Simulation summary

HSE06 run on a Ga vacancy near the interface of HfO2 on GaN(0001), 4.2 Å into the GaN from interface 2, the N face, (000-1), of GaN against HfO2, at a site bonded to 4 N (remark: one site in one model; this method missed its lab check) finished: isotropic HFCC (14N) of the atom with the largest spin population, charge state -2 = 37.2 MHz